formula  symmetry  system  theory  Raman shift of the strongest line from 150 to 450 cm⁻¹ calculated with HSE06 [cm⁻¹]  absolute Raman efficiency of the dominant line in the 150 to 450 cm⁻¹ window at the HSE06 level [10⁻⁹ per cm and steradian]  total Raman scattering efficiency in the 150–450 cm⁻¹ range (HSE06, LO modes excluded) [10⁻⁹ per cm and steradian]  HSE06 peak area of the strongest Raman mode in the 150–450 cm⁻¹ region, normalized to the area of the entire spectrum [%]  highest Γ-point phonon frequency without LO–TO splitting (HSE06) [cm⁻¹]
As2S3  No. 31  window: 150 450  HSE06+D3  381  2692.4  6995.8  32  407
K2Se4SnZn  No. 121  window: 150 450  DFT-HSE06  199  2298.6  3449.0  51  256